First-principles data

## W4S4Se3Te in Pm
r2SCAN+D3(BJ) results
mean distance from W to its 6 nearest neighbours: 2.493 Å